With EAM (force field), we obtain for the (11-20) facet of PdNi [P-6m2, No. 187] (8.0 Å thick) a surface energy σ of 1.73 J m-2.
Calculations on the (110) surface of YPtSb [F-43m] (9.2 Å film) with PBE yield a surface energy σ of 1.11 J m-2.
Calculations on the (0001) facet of D019 WCo$_{3}$ [P6$_{3}$/mmc, No. 194] (4.1 Å thick) with PBE yield a surface energy σ of 2.59 J m-2.
Calculations on the (10-10) facet of ZrN [P6$_{3}$/mmc, No. 194] (11.0 Å thick) with PBE (remark: doubtful: it includes the strain energy of another functional's geometry) yield a surface energy σ of 2.27 J m-2.
With PBEsol, we obtain for the (100) facet of KLaHf$_{2}$O$_{6}$ [I-42m, No. 121] (5.7 Å thick) a surface energy σ of 1.05 J m-2.
With PBEsol, we obtain for the (010) surface of MnFeP2 [Pmn21] (15.5 Å film) a surface energy σ of 2.97 J m-2.
With PET-OMAD-S (machine-learned potential), we obtain for the (11-20) surface of PbSnSTe [R3m] (4.4 Å film) a surface energy σ of 0.23 J m-2.
Calculations on the (110) facet of TiMoFe$_{2}$ [P4/mmm, No. 123] (6.3 Å thick) with LDA (remark: doubtful: it includes the strain energy of another functional's geometry) yield a surface energy σ of 2.93 J m-2.
With r2SCAN+rVV10, we obtain for the (010) surface of NiSi [Pmmn] (14.6 Å film) (remark: doubtful: it includes the strain energy of another functional's geometry) a surface energy σ of 2.05 J m-2.
Calculations on the (110) facet of L10 MgIn (9.3 Å thick) with PBE yield a surface energy σ of 0.54 J m-2.
With PBEsol, we obtain for the (100) facet of Cu$_{2}$NCl [C2, No. 5] (7.1 Å thick) a surface energy σ of 0.69 J m-2.
Calculations on the (11-20) facet of wurtzite CdTe [P6$_{3}$mc, No. 186] (6.9 Å thick) with optB88-vdW yield a surface energy σ of 0.32 J m-2.
Calculations on the (110) surface of VCo2Si [Fm-3m] (6.0 Å film) with PBE yield a surface energy σ of 1.87 J m-2.
With PBE, we obtain for the (0001) facet of Fe$_{2}$Ni [P-3m1, No. 164] (7.4 Å thick) a surface energy σ of 2.18 J m-2.
With rVV10, we obtain for the (001) facet of ThPd [Pnma, No. 62] (14.5 Å thick) (remark: doubtful: it includes the strain energy of another functional's geometry) a surface energy σ of 1.57 J m-2.
Calculations on the (100) facet of MgFeF$_{4}$ [Cmmm, No. 65] (13.3 Å thick) with PET-OMat-S (machine-learned potential) yield a surface energy σ of 0.56 J m-2.
Calculations on the (100) facet of PtCoAl [I4mm, No. 107] (5.5 Å thick) with PBEsol yield a surface energy σ of 1.92 J m-2.
Calculations on the (001) surface of HfZr2N3 [Immm] (19.3 Å film) with PBE (remark: doubtful: it includes the strain energy of another functional's geometry) yield a surface energy σ of 2.54 J m-2.
Calculations on the (001) facet of CsI$_{3}$ [Pnma, No. 62] (5.0 Å thick) with PBE+D3(BJ) (remark: doubtful: it includes the strain energy of another functional's geometry) yield a surface energy σ of 0.17 J m-2.
Calculations on the (11-20) surface of ilmenite NaSbO3 [R-3] (5.3 Å film) with LDA (remark: doubtful: it includes the strain energy of another functional's geometry) yield a surface energy σ of 1.13 J m-2.
With PBE, we obtain for the (010) surface of TiVO4 [Cmmm] (6.6 Å film) a surface energy σ of 0.17 J m-2.
With r²SCAN, we obtain for the (110) facet of TiWGe$_{2}$Si$_{2}$ [F222, No. 22] (8.2 Å thick) (remark: doubtful: it includes the strain energy of another functional's geometry) a surface energy σ of 1.94 J m-2.
With PBEsol, we obtain for the (100) facet of Ga$_{3}$PAs$_{2}$ [Imm2, No. 44] (3.9 Å thick) a surface energy σ of 0.60 J m-2.
With PBEsol, we obtain for the (100) facet of NbSiAs [P4/nmm, No. 129] (7.0 Å thick) a surface energy σ of 2.12 J m-2.